| Compound | System | Theory | Remark | Nuclear quadrupole coupling constant C_Q of ¹⁷O [MHz] |
|---|---|---|---|---|
| amorphous InGaZnO4 (cooled at 270 K/ps) | O atom (bonded to 2 Ga and 1 Zn at 1.84 to 1.95 Å), defect-free, quenched sample 3 | LAK on r2SCAN geometries | such values missed their lab check; a learned potential made the glass | 3.92 |